{"formula": "NaLi5MgTe4", "sg": "Cmcm", "xc": "r²SCAN+rVV10", "E_form [eV atom⁻¹]": -1.10}
{"formula": "La12CoNi9Ir2Al12", "sg": "Pm, #6", "xc": "r²SCAN+rVV10", "E_form [eV atom⁻¹]": -0.54}
{"formula": "yavapaiite-type SrGe(PO4)2", "sg": "C2/m, #12", "xc": "r²SCANh", "E_form [eV atom⁻¹]": -2.58}
{"formula": "Be4TeS3", "sg": "Pmn21", "xc": "r²SCAN", "E_form [eV atom⁻¹]": -0.96}